Calculated properties

GaB2N2P (space group I-4m2) (+2.4% biaxial strain in the (001) plane) was studied in DFT (r2SCAN) (remark: doubtful), where its mean electron mass equals 0.42 electron masses.